First-principles data

According to PET-OMat-S (machine-learned potential), Mn₂YGe₂ in I4/mmm (remark: without LO-TO splitting) has a highest zone-center phonon of 284 cm-1.
At the DFT-PBEsol level, Nb₄AsP₃ in C2 (remark: without LO-TO splitting) shows a highest zone-center phonon of 404 cm-1.
At the DFT-r2SCAN level, RbInO2 in R3m (remark: without LO-TO splitting) shows a highest zone-center phonon of 480 cm-1.
According to DFT (LDA), SnMgO₂ in I4mm (remark: without LO-TO splitting) has a highest zone-center phonon of 592 cm-1.
At the DFT-r2SCAN level, GaPd₂Mg in P4/mmm (remark: without LO-TO splitting) shows a highest zone-center phonon of 286 cm-1.
According to DFT-r2SCAN, ZnHg₃SeTe₃ in R3m (remark: without LO-TO splitting) has a highest zone-center phonon of 179 cm-1.
According to DFT-r2SCAN, CdBi4Sb4Se in R3m (on the lattice of CdIn4Sb4Se) (remark: without LO-TO splitting) has a highest zone-center phonon of 164 cm-1.
At the BEEF-vdW level, CdMg₃O₄ in P-6m2 (remark: without LO-TO splitting) shows a highest zone-center phonon of 568 cm-1.